Calculated properties

compound & system & method & remark & ¹⁷O quadrupolar coupling constant C_Q [MHz] \\
\hline
amorphous InGaZnO4 of low density (5.53 g/cm³) & O atom (bonded to 2 In and 1 Ga at 1.83 to 2.23 Å), defect-free, quenched sample 5 & HSE06 on r2SCAN geometries & such values missed their lab check; a learned potential made the glass & 5.94 \\